Simulation summary

an intermediate of the gas-phase ligand exchange Ta((CH3)3CN)(N(CH3)2)3 + Al(CH3)2Cl → Ta((CH3)3CN)(N(CH3)2)2Cl + Al(N(CH3)2)(CH3)2, singlet, with both the old and the new bonds | ωB97X-D3(BJ) | S − ΣS(free reactants) at 298 K, 1 bar: -211.7 J/(mol K) | sum of Hirshfeld charges on the atoms of the first reactant: 0.12 e
reactant complex of the gas-phase protolysis TaH3Cp2 + HI → TaH2Cp2I + H2, singlet | ωB97X-D3(BJ) | S − ΣS(free reactants) at 298 K, 1 bar: -136.7 J/(mol K) | sum of Hirshfeld charges on the atoms of the first reactant: 0.10 e
the product complex of the gas-phase ligand exchange ReF6 + AlH3 → ReHF5 + AlH2F, doublet | ωB97X-D3(BJ) | S − ΣS(free reactants) at 298 K, 1 bar: -143.8 J/(mol K) | r(F–Al) for the extra bond linking the two reactants: 1.83 Å | Mayer bond index of the additional F–Al bond joining the two reactants: 0.57 | sum of Hirshfeld charges on the atoms of the first reactant: -0.17 e | sum of atomic spin populations over the first reactant: 1.01
the reactant complex of the gas-phase ligand exchange ReCl5 + SiH3N(CH3)2 → Re(N(CH3)2)Cl4 + SiH3Cl, triplet | ωB97X-D3(BJ) | S − ΣS(free reactants) at 298 K, 1 bar: -195.3 J/(mol K) | sum of Hirshfeld charges on the atoms of the first reactant: -0.17 e | sum of atomic spin populations over the first reactant: 1.97
reactant complex of the gas-phase ligand exchange Ni(acac)2 + Al(CH3)3 → Ni(acac)(CH3) + Al(acac)(CH3)2, triplet; acac: acetylacetonate | ωB97X-D3(BJ) (remark: a ground state's spin is unsure) | S − ΣS(free reactants) at 298 K, 1 bar: -195.5 J/(mol K)
product adduct in the gas-phase ligand-exchange reaction of RuF5 with BCl3 to give RuClF4 and BCl2F, spin quartet | ωB97X-D3(BJ) | S − ΣS(free reactants) at 298 K, 1 bar: -151.8 J/(mol K) | sum of Hirshfeld charges on the atoms of the first reactant: -0.07 e | sum of atomic spin populations over the first reactant: 2.81
product complex of the gas-phase ligand exchange Ni(acac)2 + AlH(CH3)2 → NiH(acac) + Al(acac)(CH3)2, triplet; acac: acetylacetonate | ωB97X-D3(BJ) (remark: a ground state's spin is unsure) | S − ΣS(free reactants) at 298 K, 1 bar: -194.2 J/(mol K)
entrance-channel complex of the gas-phase AlH$_2$(C$_2$H$_5$) + BH$_3$ → AlH$_3$ + BH$_2$CH$_2$CH$_3$ exchange reaction, singlet | ωB97X-D3(BJ) | S − ΣS(free reactants) at 298 K, 1 bar: -149.3 J/(mol K) | r(Al–B) for the extra bond linking the two reactants: 2.17 Å | Mayer bond index of the additional Al–B bond joining the two reactants: 0.38 | r(H–B) for the extra bond linking the two reactants: 1.28 Å | Mayer bond index of the additional H–B bond joining the two reactants: 0.53 | sum of Hirshfeld charges on the atoms of the first reactant: 0.21 e
entrance-channel complex of the protolysis Ga(CH3)3(g) + (CH3)2NNH2(g) → Ga(CH3N(CH3)NH)(CH3)2(g) + CH4(g), 2S+1 = 1 | ωB97X-D3(BJ) | S − ΣS(free reactants) at 298 K, 1 bar: -182.7 J/(mol K) | sum of Hirshfeld charges on the atoms of the first reactant: -0.27 e
an intermediate of the gas-phase ligand exchange Co(CH2CHCH2)(CO)3 + TiCl4 → CoCl(CO)3 + Ti(CH2CHCH2)Cl3, singlet, with both the old and the new bonds | ωB97X-D3(BJ) (ωB97X-V for some structures) | S − ΣS(free reactants) at 298 K, 1 bar: -175.8 J/(mol K)
reactant complex of the gas-phase oxidative addition Ir(hfac)(CO) + SiH2Cl2 → IrH(SiHCl2)(hfac)(CO), singlet; hfac: hexafluoroacetylacetonate | ωB97X-D3(BJ) | S − ΣS(free reactants) at 298 K, 1 bar: -171.3 J/(mol K) | r(Ir–Cl) for the extra bond linking the two reactants: 2.34 Å | Mayer bond index of the additional Ir–Cl bond joining the two reactants: 0.57 | sum of Hirshfeld charges on the atoms of the first reactant: 0.00 e
reactant complex of the gas-phase abstraction Mo((CH3)3CN)2Cl2 + OH → Mo(CH3C(CH2)(CH3)N)((CH3)3CN)Cl2 + H2O, doublet | ωB97X-D3(BJ) | S − ΣS(free reactants) at 298 K, 1 bar: -132.0 J/(mol K) | r(Mo–O) for the extra bond linking the two reactants: 1.91 Å | Mayer bond index of the additional Mo–O bond joining the two reactants: 0.99 | sum of Hirshfeld charges on the atoms of the first reactant: 0.24 e | sum of atomic spin populations over the first reactant: 1.03
the reactant complex of the gas-phase ligand exchange Hf(C2H5)2F2 + Zn(C2H5)2 → Hf(C2H5)3F + Zn(C2H5)F, singlet | ωB97X-D3(BJ) | S − ΣS(free reactants) at 298 K, 1 bar: -208.3 J/(mol K) | sum of Hirshfeld charges on the atoms of the first reactant: -0.17 e
reactant complex of the gas-phase ligand exchange Ni(CH2CHCH2)Cp + Al(N(CH3)2)3 → Ni(N(CH3)2)Cp + Al(CH2CHCH2)(N(CH3)2)2, singlet | ωB97X-D3(BJ) | S − ΣS(free reactants) at 298 K, 1 bar: -176.9 J/(mol K) | sum of Hirshfeld charges on the atoms of the first reactant: 0.00 e
entrance-channel complex of the gas-phase Hf(OH)$_3$F + H$_2$O → Hf(OH)$_4$ + HF protolysis, singlet | ωB97X-D3(BJ) | S − ΣS(free reactants) at 298 K, 1 bar: -157.4 J/(mol K) | sum of Hirshfeld charges on the atoms of the first reactant: -0.19 e
gas-phase adduct of RuCl2(CO)2 with SiH2Cl2 preceding oxidative addition to form Ru(SiH2Cl)Cl3(CO)2, 2S+1 = 1 | ωB97X-D3(BJ) | S − ΣS(free reactants) at 298 K, 1 bar: -180.6 J/(mol K) | r(Ru–Cl) for the extra bond linking the two reactants: 2.58 Å | Mayer bond index of the additional Ru–Cl bond joining the two reactants: 0.28 | sum of Hirshfeld charges on the atoms of the first reactant: -0.31 e